First-principles data

compound, symmetry, method, result
Rb₂SnTe₄, "Pnma, no. 62", r2SCAN meta-GGA, mass per unit volume 4.65 g/cc; energy above the lowest-energy combination of other phases 11 meV per atom; atomization energy per atom 2.71 eV/atom
Ni₅CoS₄, "C2, no. 5", DFT (PBEsol), B0 155 GPa
epsilon-VO(PO4), Cc, "r2SCAN, of the electrons alone, at long wavelengths", double refraction 0.163; index of refraction (n) 2.061
RbInTe2, I4/mcm, r2SCAN+rVV10, magnetic moment 0.0 μ_B/atom